Computed values

| compound | symmetry | functional | calculated band gap E<sub>g</sub> [eV] |
|---|---|---|---|
| Hg4SSe2Te | R3m | r2SCAN0 | 0.00 |